Calculated properties

Crystal	Space group	Functional	Result
ScAl₅N₆	P31m, #157	r²SCAN	stiffness matrix element C33 306.6 GPa; stiffness matrix element C44 111.9 GPa; Poisson's ratio (Voigt–Reuss–Hill average) 0.271; v_L (polycrystal) 10.14 km/s; polycrystalline transverse sound velocity 5.688 km/s; Debye characteristic temperature from elastic data 848.0 K
Cd2Ni3Si	R-3m	GGA-PBEsol	stiffness matrix element C33 313.1 GPa; stiffness matrix element C44 66.73 GPa; Poisson's ratio (Voigt–Reuss–Hill average) 0.306; v_L (polycrystal) 5.315 km/s; polycrystalline transverse sound velocity 2.810 km/s; Debye characteristic temperature from elastic data 394.3 K
RbZnAs	P-6m2	GGA-PBEsol	stiffness matrix element C33 48.41 GPa; stiffness matrix element C44 13.70 GPa; Poisson's ratio (Voigt–Reuss–Hill average) 0.226; v_L (polycrystal) 3.795 km/s; polycrystalline transverse sound velocity 2.258 km/s; Debye characteristic temperature from elastic data 246.1 K
WReS₃Se	P3m1, #156	rVV10	stiffness matrix element C33 54.31 GPa; stiffness matrix element C44 12.79 GPa; Poisson's ratio (Voigt–Reuss–Hill average) 0.250